According to PBEsol on rescaled r²SCAN geometries, a free-standing 1.17 nm thick (110) film of Ta (Im-3m, No. 229) (5-atomic-layer slab, ordered Cl adsorption on the top side at a coverage of 6.5 × 10¹⁴ atoms/cm²) (remark: this method missed its lab check on elements' work functions) has a (Φ_top + Φ_bottom)/2 of 4.50 eV. According to r²SCAN on r²SCAN+rVV10 geometries, a surface Ni atom (bonded to 6 Al and 4 Ni, and to Si of the adsorbate; 0.1 Å below the adsorbate-free surface's top heavy atom) beside reacted SiHCl3 (split into Cl2HSi (on Ni) and Cl (on Al and Ni)) on bare NiAl(110) surface (adsorbed at an areal density of 1.08/nm²) (remark: other products may be lower) has a ground-state Bader charge of Ni of -1.96 e and a Bader charge on core-ionised Ni, counting the hole's positive charge of -1.15 e. According to DD-r²SCAN, a substitutional boron dopant neighboring a substitutional indium dopant in diamond cubic Si (Fd-3m, No. 227) (spin magnetic moments of 0 and 1 μB in charge states 0 and -1, respectively) (remark: the spin is unsure; such values missed their lab check) has a relaxation energy in charge state 0, from the equilibrium geometry of charge state -1 of 0.07 eV, a Huang–Rhys factor in charge state 0, starting from the geometry of charge state -1 of 4.3, an effective phonon energy at charge 0, 0/-1 configuration coordinate of 17 meV, a relaxation energy in charge state -1, from the equilibrium geometry of charge state 0 of 0.12 eV, a Huang–Rhys factor in charge state -1, starting from the geometry of charge state 0 of 5.0 and an effective phonon energy at charge -1, 0/-1 configuration coordinate of 23 meV. According to PBE0-D3(BJ) on r²SCAN+rVV10 geometries, one Ar atom in SiO2 (amorphous) (closest guest–host pair Ar···O at 2.61 Å, in one cell's bottleneck, bounded by a ring of 9 Si plus 9 O and centred 2.18 Å from the nearest atom of the glass without the guest) (remark: not checked against measurements; a learned potential made the glass) has an E_TS − E_gas for permeation (TS: highest point of the easiest path through the glass, gas: free-gas reference state) of 1.20 eV and an energy barrier for diffusion along the easiest path through the glass (highest point minus lowest-energy site) of 1.48 eV. At the r²SCAN level, an O atom (bonded to 2 In and 1 Ga at 1.83 to 2.19 Å) in low-density amorphous InGaZnO4 (5.24 g/cm³) (defect-free, melt-quenched sample 1) (remark: such values missed their lab check; a learned potential made the glass) shows a ¹⁷O NMR quadrupolar coupling parameter C_Q of 5.05 MHz and a η_Q of 0.55. At the GGA-PBEsol level, vacancy-assisted diffusion of substitutional copper on tungsten sites in alpha-W (path: the lowest for long-range travel) (remark: this method missed its lab check) shows a lowest principal component of the activation elastic dipole tensor, transition state minus the orientation average of the ground state (positive if the crystal expands) of -5.0 eV, a middle principal value of the elastic dipole difference between the transition state and the orientational average of the ground state, positive for expansion of 2.4 eV and a largest eigenvalue of ΔP_ij = P_ij(saddle) − ⟨P_ij(ground state)⟩ averaged over orientations (positive for lattice expansion) of 2.9 eV. At the HSE06 + Boltzmann transport with a constant mean free path level, yttrium iridium germanide (YIrGe2) (Immm, No. 71) (structure optimized with r2SCAN, axes chosen so that c > b > a) (remark: not checked against measurements) shows a relative resistivity change in a transverse magnetic field (orbital effect, averaged over three axes, B times mean free path of 100 T nm) of 2.1 %, a relative resistivity change in a transverse magnetic field (orbital effect, averaged over three axes, B times mean free path of 1000 T nm) of 47 %, an ordinary (orbital) longitudinal magnetoresistance averaged over three axes at a field–mean-free-path product of 100 T nm of 0.89 % and an ordinary (orbital) longitudinal magnetoresistance averaged over three axes at a field–mean-free-path product of 1000 T nm of 17 %. According to ωB97X-D3(BJ), the product complex of the gas-phase ligand exchange Pt(acac)2 + SiH2Cl2 → Pt(acac)Cl + SiH2ClOC(CH3)(CHC(CH3)(O)) (singlet; acac: acetylacetonate) has an entropy with respect to the infinitely separated reactants (298 K, 1 bar) of -160.5 J/(mol K), a Pt···Cl separation in the additional bonding contact between the reactants of 2.32 Å, a Mayer bond order of the additional Pt–Cl bond between the two reactants of 0.57 and a Hirshfeld group charge Q of the atoms originating from the first reactant of 0.22 e.